According to DFT-r2SCAN, ordered GaTeBr0.5I0.5 (Cm) (remark: doubtful: it includes the strain energy of another functional's geometry) has a ΔEf of -0.65 eV atom⁻¹.